DFT results

At the r2SCAN level, Zr$_3$Rh$_2$Au [P4/mmm, No. 123] shows a hyperbolic bandwidth of 0.00 eV and a mean imaginary part of the interband dielectric function from 800 to 2500 nm of 47.
According to r2SCAN, ScZr3Ru4 [R-3m] has a color coordinate L* of 75, a CIE a* of 3, a b* of 2 and a CIELAB chroma C* of 4.